Simulation summary

LAK run on Na2H8AsPO10 (space group Pm), at a pressure of 9 GPa (remark: doubtful: the cell isn't fully relaxed) finished: calculated minimum direct band gap = 5.581 eV
PET-MAD-S 1.6 (machine-learned potential) run on RhTaO4 (space group I41md) finished: mean atomic volume = 11.2 Å³/atom
r2SCAN meta-GGA run on YScAlN3 (space group P3m1) finished: lowest q = 0 optical phonon frequency ν_opt (minus sign if imaginary) = 147.2 cm-1
mBJ run on Pb3ZrTi2O9 (space group Cmmm) (remark: doubtful) finished: m_e* = 0.91 mₑ
r2SCAN meta-GGA run on YLuTa2O8 (space group C2), +3% uniaxial strain along [010] finished: maximum first-shell bond length around tantalum = 1.947 Å, mean transverse strain ε_trans = -0.590 %
DFT-LDA run on PtNiGeSi (space group Pmn21) finished: density = 10.62 g/cm3, average nearest-neighbor distance = 2.382 Å, a = 3.478 Å, b-axis length = 5.485 Å, c = 5.809 Å, average distance from the Pt site to its 10 nearest neighbors = 2.607 Å
r2SCAN meta-GGA run on Al4SbAs3 (space group P-43m), +0.75% biaxial strain in the (001) plane finished: lowest q = 0 optical phonon frequency ν_opt (minus sign if imaginary) = 91.50 cm-1
DFT-LDA run on NiCu2Al2 (space group R3m) finished: calculated band-gap energy = 0.00 eV